Computed values

Formula	Space group	Case	Method	Result
AuBa2O2Br	R-3m	-	LDA (VWN)	calculated smallest direct gap 2.205 eV
GaAlSrB2O7	R3	under biaxial strain of +3% in the (0001) plane, other dimensions fixed	r²SCAN0	calculated smallest direct gap 7.024 eV; energy relative to the unstrained cell 19.23 meV/atom; mean in-plane stress, positive in tension 6.903 GPa
Au2RbKCs2P2	Pm	under 4 GPa pressure	DFT (r2SCAN)	calculated smallest direct gap 0.968 eV
PdBaO3	P6_3/mmc	-	evGW@r²SCAN	calculated smallest direct gap 4.008 eV